At the r2SCAN level, Ti4Pb2O9ClF [No. 8] (remark: doubtful: the cell and its end members may not have kept one structure) shows an energy of mixing ΔE_mix (reference states: Pb2Ti4O9F2 and Pb2Ti4O9Cl2, both in space group C2/m) of -1.842 meV per atom.